Calculated properties

CrSi₄P₄ (P1); MS-PBEl; density of states within about 0.4 eV of the Fermi level 0.181 states/eV per atom; spin polarisation near the Fermi level -98.95 %; largest spin moment on one atom 2.132 μB
Ga8Al3 (C2/m), neutral Al vacancy (next to 1 Al and 11 Ga), 44-atom cell; PBEsol; density of states within about 0.4 eV of the Fermi level 0.382 states/eV per atom
CaMgLa₂ (P4/mmm), Zr substituting for Ca, 1 in 8; AM05; density of states within about 0.4 eV of the Fermi level 1.289 states/eV per atom
ordered TiNiGe₀.₅Si₀.₅ (Pmc2₁); LDA; density of states within about 0.4 eV of the Fermi level 0.558 states/eV per atom
CdSnSb₂, (110) film, about 14 Å thick; r2SCAN; electron affinity 4.42 eV
ZrPS (C2/m), Br substituting for S, 1 in 10; rMS-RPBEl (remark: doubtful: it includes the strain energy of another functional's geometry); substitution energy 0.49 eV
Sc3AlO (Pm-3m); r2SCAN; density of states within about 0.4 eV of the Fermi level 0.653 states/eV per atom
InCu₃O₂ (110) surface (Cmce), 4.6 Å film; N12; computed band gap 1.23 eV
ordered Bi₂S₁.₅Te₁.₅ (Cm), neutral Te antisite on the Bi site (site 3 of 4), 30-atom cell; r²SCAN+D3(BJ) (remark: doubtful: the moment doesn't fit the electron count, so bands are partly filled on this k-mesh); net spin moment of the cell 0.778 μB; largest spin moment on one atom 0.195 μB
ordered Cd₀.₃₇₅Zn₀.₆₂₅S₀.₆₂₅Se₀.₃₇₅ (Pm), Bi substituting for Se (next to 3 Cd and 1 Zn), 1 in 6; DD-RSH-CAM (remark: doubtful); computed widest gap near the Fermi level 0.256 eV; net spin moment of the cell 0.000 μB; largest spin moment on one atom 0.000 μB
HfPd₉Sn₂ (P4/mmm); r2SCAN; density of states within about 0.4 eV of the Fermi level 0.227 states/eV per atom
La₂Cu₆P₃ (101̄0) surface (P6̄2m), 18.5 Å film; r2SCAN; density of states within about 0.2 eV of the Fermi level 0.380 states/eV per atom
RhCo₂Al₄ (112̄0) surface (R3̄m), 10.2 Å film; PBEsol; density of states within about 0.2 eV of the Fermi level 0.684 states/eV per atom
Mg2SeI2, Te substituting for Se in a sheet, 1 in 7; r2SCAN; electron affinity 3.32 eV
Zr₂VSi₂ (P4/mbm); MACE-MPA-0 (machine-learned potential); lowest optical phonon at the zone centre (negative if imaginary) 47.26 cm⁻¹
Al₄Zr₂TiO₁₂ (R3̄); HSE06; energy of mixing from Al4Ti3O12 and Al4Zr3O12 in the R-3 structure 36.09 meV/atom
ZnAl₂Se₄ (P4̄2m), Cu substituting for Zn, 1 in 8; r2SCAN; lattice constant a 5.433 Å; lattice constant c 5.664 Å; mean distance from the doped site to its 4 nearest neighbours 2.419 Å; change in volume per atom -0.186 %
Ca₃Al₂P₄ (C2/c), Zn substituting for Al, 1 in 8; HSE06; computed widest gap near the Fermi level 1.764 eV; computed gap between filled and empty levels 0.000 eV
Ti5CrRh4 (P4/mmm), (110) surface, 8.4 Å film; PBEsol; mean distance to the nearest neighbour 2.558 Å; distance between the film's outermost nuclei 6.638 Å; shortest distance between two atoms 2.463 Å
ScTe₂ (Immm); BEEF-vdW; density of states within about 0.2 eV of the Fermi level 0.347 states/eV per atom
Au₄Sn₂Bi₃ (001) surface (C2/m), 8.1 Å film; MS-B86bl; work function 4.11 eV
Sc4NiCu3 (P4/mmm); HSE06; density of states within about 0.4 eV of the Fermi level 0.572 states/eV per atom
BaZrIr (P4/nmm), (100) surface, 14.0 Å film; r2SCAN; mean distance to the nearest neighbour 2.827 Å; distance between the film's outermost nuclei 11.98 Å; shortest distance between two atoms 2.511 Å
SnPb5SeTe5 (Pm); HSE06; mean distance from Te to its 6 nearest neighbours 3.243 Å